Calculations on Ag2CuSn(100) (Pmmn) (7.1 Å thick) with PET-OMat-S (machine-learned potential) yield a surface energy of 0.66 J/m².
With DFT (PBE), we obtain for a substitutional nitrogen impurity at the oxygen site (N_O) (site 3 of 4) in bronze-phase titanium(IV) oxide (dopant: N, 6.25%) a lattice constant a of 12.27 Å, a lattice constant b of 3.754 Å, a lattice constant c of 6.671 Å, a mean distance from the doped site to its 2 nearest neighbours of 1.884 Å and a change in volume per atom of 0.858 %.
With WC, we obtain for RuNiSi2(100) (P2_1) (9.1 Å thick) a work function of 4.52 eV.
Calculations on a (110) film of PbS (about 8 Å thick) with DFT-LDA yield an ionization energy of 4.89 eV.
With r2SCAN meta-GGA, we obtain for GaAlTeO6 (P-42_1m) an electron effective mass of 0.34 electron masses.
With DFT (PBE), we obtain for YIn2Cu3O6(010) (C2/m) (15.2 Å thick) (remark: doubtful: it includes the strain energy of another functional's geometry) a surface energy of 0.77 J/m².
With DFT (PBEsol), we obtain for a sheet of Ta3Te2S4 (remark: doubtful: the cell and its end members may not have kept one structure) an energy of mixing from TaS2 and TaTe2 as such sheets of 9.697 meV/atom.
Calculations on ordered In0.5Ga0.5Sb(11-20) (P3m1) (4.5 Å thick) with DFT (PBE) yield an ionization energy of 5.04 eV.
With DFT (PBEsol), we obtain for Al2PAs (Cm) (under -3.6% of biaxial strain in the (11-20) plane ({110} on the underlying cubic axes)) a lattice constant a of 6.581 Å, a lattice constant b of 4.048 Å and a lattice constant c of 6.583 Å.
With RPBE, we obtain for the (010) surface of Mg3ZnO4 (C2/m) (7.5 Å film) an electron affinity of 3.00 eV.
Calculations on K2HgAs(10-10) (P6_3/mmc) (9.0 Å thick) with PET-MAD-S 1.6 (machine-learned potential) yield a surface energy of 0.15 J/m².
With PET-OMAD-S (machine-learned potential), we obtain for the (11-20) surface of TiTaC2 (R-3m) (6.2 Å film) a surface energy of 3.84 J/m².